Computed values

TASK predicts that a Si vacancy near the interface of SiO2 on Si0.75Ge0.25(001) strained to Si (2.2 Å into the Si0.75Ge0.25 from interface 1, at a site bonded to 1 Ge + 3 Si) (remark: one site in one model; includes a wider rearrangement of the stack; the carrier is trapped on other atoms nearby; its rebonding leaves an atom further out short of a bond; not converged with the cell's size; the same calculation in HSE06 missed its lab check) has a (0/-1) charge transition level above the VBM of Si0.75Ge0.25 of 0.66 eV.